DFT results

near-interface V_O–F defect in the m-HfO2(001)/a-SiO2 stack, 0.7 Å into the monoclinic HfO2 from interface 1 by DFT-HSE06 (remark: one site in one model; a metastable level; its rebonding leaves an atom further out short of a bond; this method missed its lab check) -> thermodynamic transition level ε(+1/0) referenced to the valence band maximum of monoclinic HfO2 5.07 eV, thermodynamic transition level ε(0/-1) referenced to the valence band maximum of monoclinic HfO2 4.56 eV